Simulation summary

- bare TiN(100), reaction Mo(MeCp)(CO)2(NO) → O* + C8H7MoNO2* (Mo(MeCp)(CO)2(NO) = dicarbonyl(methylcyclopentadienyl)(nitrosyl)molybdenum) at a full inhibitor layer of acetic acid (bound by AcOH → C2H3O2* + ½ H2; 5.6 per nm²), 1.78 nm² cell, gas at 10 Pa: transition-state theory on rev-vdW-DF2//r2SCAN+rVV10 (remark: not checked against measurements; from a constrained structure, not a true saddle; its electronic state is in doubt; the final products' energy is unknown; the top may be a constrained point on the way into the layer; with estimated vibrations) common logarithm of the net per-site reaction rate in s⁻¹ at 150 °C, competition from other reactions ignored -46.0, common logarithm of the net per-site reaction rate in s⁻¹ at 250 °C, competition from other reactions ignored -37.9, common logarithm of the net per-site reaction rate in s⁻¹ at 350 °C, competition from other reactions ignored -32.3